Simulation summary

When NaSmP4O12 in No. 14 is calculated with DFT (r2SCAN), the hole effective mass mh* normal to the (001) plane is 4.2 m_e and the m*h,b is 11 m_e.
When Mg4Ni7Ge6 in No. 229 is calculated with DFT (r2SCAN) (remark: metallic, and in good metals electrons carry most of the heat), the Pugh ratio (K/G) is 1.56, the speed of longitudinal sound waves is 5.81 km/s, the transverse sound velocity is 3.41 km/s, the mean sound velocity vm is 3.78 km/s, the Debye temperature is 469 K and the lower limit of lattice thermal conductivity is 1.2 W/m-K.